Computed values

r2SCAN+rVV10 run on Mo2ReS8Ta [P2/m], pressurized to 1.5 GPa finished: calculated band gap = 0.00 eV
PBE+D3 run on Al3As2Sb [P3m1], ε_biax = -4.5% in the (11-20) plane finished: volume = 23.8 Å³ per atom
PET-OMAD-S+D3(BJ) (machine-learned potential) run on GaAlP2 [Pmn21], +1.5% biaxial strain in the (001) plane finished: volume = 20.0 Å³ per atom
DFT-LDA run on GeO2Zn [Cmc2_1] finished: mean electron mass = 0.35 electron masses
DFT (PBEsol) run on InGa3Al2N6 [Pm] finished: calculated band gap = 1.45 eV
HSE06@PBE run on GeSi9 [Imm2] finished: calculated smallest direct gap = 1.378 eV
DFT (PBEsol) run on Ga2S4Zn [Aem2] (remark: doubtful: it includes the strain energy of another functional's geometry) finished: energy of formation = -0.73 eV per atom
revPBE run on ErZn [Pm-3m], constrained to the LaZn lattice finished: net moment = 1.17 μB per atom